GGA-PBE run on MgZnSe2 (R-3m) (remark: doubtful) finished: hole mass (harmonic mean over directions) = 0.568 m_e
GGA-PBEsol run on BaSrZrSnO6 (P4_2/mmc) (remark: doubtful) finished: hole mass (harmonic mean over directions) = 1.188 m_e
revPBE run on cubic GeTiO3 (remark: doubtful) finished: hole mass (harmonic mean over directions) = 1.534 m_e
GGA-PBEsol run on MgCdZn2O4 (P3m1), -3% uniaxial strain along [1-100] finished: hole mass (harmonic mean over directions) = 0.473 m_e, energy relative to the unstrained cell = 3.585 meV/atom, uniaxial stress, positive in tension = -2.770 GPa
GGA-PBEsol run on Na3LiNb4O12 (C2) (remark: doubtful) finished: hole mass (harmonic mean over directions) = 2.934 m_e
PBEsol+D3 run on InGaSe2 (P-3m1) finished: hole mass (harmonic mean over directions) = 0.131 m_e
r²SCAN run on Zr3Si5C8 (P3m1), uniaxially strained by +1% along [0001] finished: hole mass (harmonic mean over directions) = 0.388 m_e
AM05 run on Pb2ZrTiO6 (R3m) finished: hole mass (harmonic mean over directions) = 0.622 m_e
GGA-PBEsol run on Zr2N2O (P1), uniaxially strained by -1.5% along [001] (remark: doubtful) finished: hole mass (harmonic mean over directions) = 0.882 m_e
GGA-PBE run on PtS2, atomically thin sheet, isotropic in-plane strain of +2% finished: hole mass (harmonic mean over directions) = 0.815 m_e, energy relative to the unstrained cell = 9.231 meV/atom, mean in-plane stress, positive in tension = 2.080 N/m
PBE+D3(BJ) run on W4Se7S (Cm) finished: hole mass (harmonic mean over directions) = 0.814 m_e
SCAN run on SnSi6Ge7 (R3), -0.8% biaxial strain in the (0001) plane (remark: doubtful: the result may have an error that comes from the set-up or the analysis) finished: hole mass (harmonic mean over directions) = 0.154 m_e
optB88-vdW run on InBN2 (R3m) finished: hole mass (harmonic mean over directions) = 0.323 m_e
GGA-PBEsol run on ZrSnSSe3 (P3m1) finished: hole mass (harmonic mean over directions) = 0.704 m_e
r2SCAN+D3(BJ)-ATM run on BiNbC2 (P6_3mc), at 2 GPa (remark: doubtful) finished: hole mass (harmonic mean over directions) = 0.373 m_e
WC run on CuAu-ordered Ga2AsP (P-4m2) finished: hole mass (harmonic mean over directions) = 0.139 m_e
TPSS run on YScGaN3 (P3m1) finished: hole mass (harmonic mean over directions) = 0.598 m_e
GGA-PBEsol run on SnGeSb4Se8, sheet (remark: doubtful: the gap is so narrow that the bands may be inverted) finished: hole mass (harmonic mean over directions) = 0.872 m_e
GGA-PBEsol run on GeZn2O3 (Cm) finished: hole mass (harmonic mean over directions) = 1.615 m_e
GGA-PBE run on SnSiO3 (Pm-3m) finished: hole mass (harmonic mean over directions) = 0.398 m_e, shear modulus (Hill average) = 116.6 GPa, Young's modulus (Hill average) = 293.6 GPa, elastic constant C11 = 275.7 GPa, elastic constant C12 = 166.7 GPa
LDA run on Pb2SeTe, sheet finished: hole mass (harmonic mean over directions) = 0.134 m_e
PW91 run on PbFCl-type BaFI (remark: doubtful) finished: hole mass (harmonic mean over directions) = 1.008 m_e
PBE+D3 run on thortveitite-type In2Ge2O7 (C2/m), +2.4% biaxial strain in the (010) plane finished: hole mass (harmonic mean over directions) = 1.025 m_e
GGA-PBEsol run on NaAgCl2 (P3m1) finished: hole mass (harmonic mean over directions) = 1.325 m_e
GGA-PBEsol run on HfSnO4 (P4/mmm) finished: hole mass (harmonic mean over directions) = 0.902 m_e
GGA-PBEsol run on monoclinic InGaO3, under biaxial strain of -0.8% in the (001) plane (remark: doubtful) finished: hole mass (harmonic mean over directions) = 3.229 m_e
r2SCAN+rVV10 run on Sr2TiZrO6 (P4/mmm) (remark: doubtful) finished: hole mass (harmonic mean over directions) = 1.312 m_e
PBEsol+D3 run on Cd3ZnS3Se (R3m) finished: hole mass (harmonic mean over directions) = 0.302 m_e, shear modulus (Hill average) = 18.24 GPa, Young's modulus (Hill average) = 50.72 GPa, elastic constant C11 = 105.3 GPa, elastic constant C12 = 62.61 GPa
mBJ run on RbZn2BO3F2 (R32) finished: hole mass (harmonic mean over directions) = 2.696 m_e
LDA run on CaCH2O3Cl (C2/m) (remark: doubtful) finished: hole mass (harmonic mean over directions) = 2.634 m_e
LDA run on Mg6Se5Te (R3) finished: hole mass (harmonic mean over directions) = 0.558 m_e
GLLB-SC run on SiC3 (Imm2) finished: hole mass (harmonic mean over directions) = 0.376 m_e